According to HSE06, Y4Sb2PBi [P4/mmm] has a calculated electronic band gap of 0.0 eV.

At the r2SCAN+rVV10 level, γ′-GaSe shows a calculated electronic band gap of 1.3 eV. Measurements on GaSe (phase not stated) find a band gap of 2.05 eV (298 K).

According to HSE06, a (101)-oriented film of Hf3Ru2Pd (thickness ≈ 12 Å, indexed as {310} in the underlying cubic cell, Co substituted for the outermost Ru) has a calculated electronic band gap of 0.0 eV.

At the r2SCAN+SOC level, the Y2Pt4InAl(10-10) surface [P-3m1] (thickness t = 11.5 Å) shows a calculated electronic band gap of 0.0 eV.

According to HISS, MnP-type PtSi has a calculated electronic band gap of 0.0 eV. As measured, it has a band gap of 0 eV (B31, a metal, no gap).

According to evGW0@PBEsol, RhTeBr [P3m1] has a calculated electronic band gap of 1.4 eV.

According to LDA, the Zr2NiCu(001) surface [P2_1/m] (thickness t = 5.9 Å) has a calculated electronic band gap of 0.0 eV.

According to PBEsol+D3, a sheet of InSbS2Se [P21/m] (2 layers) has a calculated electronic band gap of 1.4 eV.